First-principles data

[ωB97X-D3(BJ)] gaseous GeClI2, name: chlorodiiodogermyl radical: charge on the Ge atom from Hirshfeld population analysis (HPA) = 0.26 e, charge on the Cl atom from Hirshfeld population analysis (HPA) = -0.14 e, partial charge per I atom (Hirshfeld) = -0.06 e, Hirshfeld spin population ρ_spin(Ge) = 0.51, Hirshfeld spin population ρ_spin(Cl) = 0.11, spin population (Hirshfeld) of each iodine atom = 0.19
[transition-state theory on r2SCAN+rVV10] clean Mo(110) surface, Mo(CO)6 adsorbed on a full inhibitor layer of (dimethylamino)trimethylsilane (bound by SiMe3(NMe2) → SiC5H14N* + ½ H2; 2.0 per nm²), less one molecule per cell,, 1.54 nm² cell, gas at 10 Pa (remark: not checked against measurements; the adsorbed molecule has taken so much charge that it has all but reacted; with estimated vibrations): lg θeq for molecular adsorption at 250 °C, with no reactions considered = 0.0